{"formula": "monoclinic Ga₃In₃AsSb₅", "sg": "Cm, no. 8", "xc": "DFT (PBE)", "density [g cm⁻³]": 5.350, "mean nearest-neighbour distance [angstrom]": 2.676, "cell length a [angstrom]": 14.87, "length of lattice vector b [angstrom]": 4.488, "lattice constant c [angstrom]": 12.72, "cell angle beta (conventional cell) [deg]": 115.2}
{"formula": "CuSn2ZnO4", "sg": "P4mm", "xc": "PBE+D3(BJ)", "density [g cm⁻³]": 5.613, "mean nearest-neighbour distance [angstrom]": 2.055, "cell length a [angstrom]": 3.877, "lattice constant c [angstrom]": 8.469, "average Cu-site bond length (4 nearest neighbors) [angstrom]": 1.970}
{"formula": "rhombohedral PbSiPAs", "sg": "R3m, no. 160", "xc": "PBE+D3(BJ)", "density [g cm⁻³]": 5.195, "mean nearest-neighbour distance [angstrom]": 2.374, "cell length a [angstrom]": 3.840, "lattice constant c [angstrom]": 25.62, "average Si-site bond length (4 nearest neighbors) [angstrom]": 2.385}
{"formula": "orthorhombic HfSi₃CGe₃", "sg": "Pmm2, no. 25", "xc": "DFT (PBEsol)", "density [g cm⁻³]": 5.302, "mean nearest-neighbour distance [angstrom]": 2.177, "cell length a [angstrom]": 3.864, "length of lattice vector b [angstrom]": 7.174, "lattice constant c [angstrom]": 5.566, "average Hf-site bond length (2 nearest neighbors) [angstrom]": 2.175}
{"formula": "tetragonal BVO (BiVO₄)", "sg": "P-4m2, no. 115", "observed": "BiVO4 (pucherite, Pbcn): density = 6.63 g/cm³ (calculated from unit cell, X-ray)", "xc": "DFT (PBE)", "density [g cm⁻³]": 7.247, "mean nearest-neighbour distance [angstrom]": 2.043, "cell length a [angstrom]": 3.469, "lattice constant c [angstrom]": 6.168, "average V-site bond length (4 nearest neighbors) [angstrom]": 1.878}
{"formula": "orthorhombic GaScYN₃", "sg": "Cmmm, no. 65", "xc": "DFT (PBEsol)", "density [g cm⁻³]": 5.705, "mean nearest-neighbour distance [angstrom]": 2.162, "cell length a [angstrom]": 4.618, "length of lattice vector b [angstrom]": 13.44, "lattice constant c [angstrom]": 4.607, "average Ga-site bond length (6 nearest neighbors) [angstrom]": 2.257}
{"formula": "GaB6P7", "sg": "R3m", "xc": "DFT (PBEsol)", "density [g cm⁻³]": 3.328, "mean nearest-neighbour distance [angstrom]": 1.980, "cell length a [angstrom]": 3.256, "lattice constant c [angstrom]": 57.27, "average B-site bond length (4 nearest neighbors) [angstrom]": 1.979}
{"formula": "CsBiZr2O6", "sg": "P4/mmm", "xc": "DFT (PBE)", "density [g cm⁻³]": 6.947, "mean nearest-neighbour distance [angstrom]": 2.252, "cell length a [angstrom]": 4.215, "lattice constant c [angstrom]": 8.346, "average Cs-site bond length (12 nearest neighbors) [angstrom]": 3.125}
{"formula": "Sn3TeSe5", "sg": "P31m", "xc": "DFT (PBEsol)", "density [g cm⁻³]": 6.045, "mean nearest-neighbour distance [angstrom]": 2.731, "cell length a [angstrom]": 6.705, "lattice constant c [angstrom]": 6.199, "average Sn-site bond length (6 nearest neighbors) [angstrom]": 2.759}
{"formula": "rhombohedral germanium monosulfide (GeS)", "sg": "R3m, no. 160", "observed": "GeS (amorphous): density = 3.31 g/cm³ (freshly precipitated powder)", "xc": "rev-vdW-DF2", "density [g cm⁻³]": 4.251, "mean nearest-neighbour distance [angstrom]": 2.559, "cell length a [angstrom]": 3.798, "lattice constant c [angstrom]": 9.821, "closest interatomic contact involving germanium [angstrom]": 2.559}
{"formula": "triclinic NbTaO₅", "sg": "P1, no. 1", "case": "P1 order with 67% unlike pairs", "xc": "DFT (PBE)", "remark": "doubtful: the cells may differ in a second way, such as a distortion that only some of them made, so their differences needn't come from the stated change", "density [g cm⁻³]": 5.910, "mean nearest-neighbour distance [angstrom]": 1.874}
{"formula": "orthorhombic ordered Zr₀.₂₅Ti₀.₇₅O₂", "sg": "C222, no. 21", "xc": "DFT (PBE)", "density [g cm⁻³]": 4.042, "mean nearest-neighbour distance [angstrom]": 1.956, "cell length a [angstrom]": 5.448, "length of lattice vector b [angstrom]": 10.03, "lattice constant c [angstrom]": 5.456, "average Zr-site bond length (6 nearest neighbors) [angstrom]": 2.083}
{"formula": "rhombohedral ordered Sn₀.₂Si₀.₈", "sg": "R-3m, no. 166", "xc": "DFT (PBE)", "density [g cm⁻³]": 3.303, "mean nearest-neighbour distance [angstrom]": 2.411, "cell length a [angstrom]": 4.027, "lattice constant c [angstrom]": 49.61, "average Sn-site bond length (4 nearest neighbors) [angstrom]": 2.556}
{"formula": "Hf3SiO8", "sg": "Pmm2", "xc": "DFT (PBEsol)", "density [g cm⁻³]": 9.058, "mean nearest-neighbour distance [angstrom]": 1.897, "cell length a [angstrom]": 3.400, "length of lattice vector b [angstrom]": 7.042, "lattice constant c [angstrom]": 5.295, "average Si-site bond length (4 nearest neighbors) [angstrom]": 1.777}
{"formula": "hexagonal ordered Ta₀.₅Nb₀.₅P", "sg": "P-6, no. 174", "xc": "DFT (PBE)", "density [g cm⁻³]": 7.665, "mean nearest-neighbour distance [angstrom]": 2.449, "cell length a [angstrom]": 6.195, "lattice constant c [angstrom]": 6.568, "average P-site bond length (5 nearest neighbors) [angstrom]": 2.503}
{"formula": "trigonal ordered TiS₁.₅Se₀.₅", "sg": "P3m1, no. 156", "xc": "rev-vdW-DF2", "density [g cm⁻³]": 3.763, "mean nearest-neighbour distance [angstrom]": 2.441, "cell length a [angstrom]": 3.417, "lattice constant c [angstrom]": 11.82, "average Ti-site bond length (6 nearest neighbors) [angstrom]": 2.455}
{"formula": "tetragonal SnPbSr₂O₆", "sg": "P4/mmm, no. 123", "xc": "DFT (PBEsol)", "density [g cm⁻³]": 6.942, "mean nearest-neighbour distance [angstrom]": 2.218, "cell length a [angstrom]": 4.147, "lattice constant c [angstrom]": 8.306, "average Sr-site bond length (12 nearest neighbors) [angstrom]": 2.934}
{"formula": "trigonal ordered Si₀.₅Sn₀.₅", "sg": "P3m1, no. 156", "xc": "DFT (PBEsol)", "density [g cm⁻³]": 4.568, "mean nearest-neighbour distance [angstrom]": 2.527, "cell length a [angstrom]": 4.194, "lattice constant c [angstrom]": 14.01, "average Sn-site bond length (4 nearest neighbors) [angstrom]": 2.664}
{"formula": "orthorhombic Ni₃Mn₃Fe₂", "sg": "Pmmm, no. 47", "xc": "DFT (PBEsol)", "remark": "doubtful", "density [g cm⁻³]": 8.751, "mean nearest-neighbour distance [angstrom]": 2.466, "cell length a [angstrom]": 3.479, "length of lattice vector b [angstrom]": 3.501, "lattice constant c [angstrom]": 7.051, "average Mn-site bond length (12 nearest neighbors) [angstrom]": 2.475}
{"formula": "trigonal Zn₂MgSe₃", "sg": "P3m1, no. 156", "xc": "DFT (PBEsol)", "density [g cm⁻³]": 4.590, "mean nearest-neighbour distance [angstrom]": 2.461, "cell length a [angstrom]": 4.048, "lattice constant c [angstrom]": 19.99, "average Se-site bond length (4 nearest neighbors) [angstrom]": 2.486}
{"formula": "iodargyrite (silver iodide)", "observed": "density = 5.67 g/cm³ (β, wurtzite), a = 4.592, c = 7.512 Å (β, wurtzite, 300 K)", "xc": "DFT (PBEsol)", "density [g cm⁻³]": 5.818, "mean nearest-neighbour distance [angstrom]": 2.791, "cell length a [angstrom]": 4.558, "lattice constant c [angstrom]": 7.448, "average Ag-site bond length (4 nearest neighbors) [angstrom]": 2.792}
{"formula": "Ta3Zr2C5", "sg": "I4/mmm", "xc": "r2SCAN meta-GGA", "density [g cm⁻³]": 11.00, "mean nearest-neighbour distance [angstrom]": 2.230, "cell length a [angstrom]": 3.227, "lattice constant c [angstrom]": 22.77, "average Zr-site bond length (6 nearest neighbors) [angstrom]": 2.307}
{"formula": "CdMnTi2O6", "sg": "R-3", "case": "R-3 order with 100% unlike pairs", "xc": "DFT (PBE)", "density [g cm⁻³]": 5.138, "mean nearest-neighbour distance [angstrom]": 1.946, "cell length a [angstrom]": 5.233, "lattice constant c [angstrom]": 29.36}
{"formula": "paraelectric hexagonal GaYO₃", "xc": "r2SCAN meta-GGA", "density [g cm⁻³]": 5.532, "mean nearest-neighbour distance [angstrom]": 1.991, "cell length a [angstrom]": 3.519, "lattice constant c [angstrom]": 11.56, "closest interatomic contact involving gallium [angstrom]": 1.886}
{"formula": "hexagonal ordered NbS₁.₅Se₀.₅", "sg": "P-6m2, no. 187", "case": "P-6m2 order with 20% unlike pairs", "xc": "PBE+D3(BJ)", "density [g cm⁻³]": 5.174, "mean nearest-neighbour distance [angstrom]": 2.486, "cell length a [angstrom]": 3.334, "lattice constant c [angstrom]": 24.07}
{"formula": "B1 sodium fluoride", "case": "+1% uniaxial strain along [110]", "observed": "unstrained NaF (cubic, Fm-3m): density = 2.79 g/cm³ (single crystal, 298 K)", "xc": "DFT (PBE)", "density [g cm⁻³]": 2.681, "mean nearest-neighbour distance [angstrom]": 2.344, "minimum first-shell distance around Na [angstrom]": 2.344, "longest Na–X distance (X = first-shell neighbor) [angstrom]": 2.356, "mean lateral strain ε_lat [%]": -0.244}
{"formula": "hexagonal Au₂B₃", "sg": "P6₃/mmc, no. 194", "xc": "DFT (PBE)", "density [g cm⁻³]": 11.63, "mean nearest-neighbour distance [angstrom]": 2.079, "cell length a [angstrom]": 3.038, "average Au-site bond length (7 nearest neighbors) [angstrom]": 2.560}
{"formula": "trigonal In₃PAsSb", "sg": "P3m1, no. 156", "xc": "DFT (PBE)", "density [g cm⁻³]": 5.153, "mean nearest-neighbour distance [angstrom]": 2.662, "cell length a [angstrom]": 4.425, "lattice constant c [angstrom]": 10.87, "average In-site bond length (4 nearest neighbors) [angstrom]": 2.715}
{"formula": "ScMg3", "sg": "Pm-3m", "xc": "DFT (PBEsol)", "density [g cm⁻³]": 2.178, "mean nearest-neighbour distance [angstrom]": 3.167, "cell length a [angstrom]": 4.479, "average Mg-site bond length (12 nearest neighbors) [angstrom]": 3.167}
{"formula": "orthorhombic Zn₃SeTe₂", "sg": "C222₁, no. 20", "xc": "DFT (PBEsol)", "density [g cm⁻³]": 5.683, "mean nearest-neighbour distance [angstrom]": 2.509, "cell length a [angstrom]": 5.915, "length of lattice vector b [angstrom]": 17.71, "lattice constant c [angstrom]": 5.917}
{"formula": "monoclinic PtGeSb₂TeSe₄", "sg": "Cm, no. 8", "xc": "r2SCAN meta-GGA", "density [g cm⁻³]": 6.765, "mean nearest-neighbour distance [angstrom]": 2.572, "cell length a [angstrom]": 12.36, "length of lattice vector b [angstrom]": 5.886, "lattice constant c [angstrom]": 8.732, "cell angle beta (conventional cell) [deg]": 132.5}
{"formula": "cubic PbCdO₃", "sg": "Pm-3m, no. 221", "xc": "DFT (PBEsol)", "density [g cm⁻³]": 8.370, "mean nearest-neighbour distance [angstrom]": 2.262, "cell length a [angstrom]": 4.178, "average Cd-site bond length (12 nearest neighbors) [angstrom]": 2.954}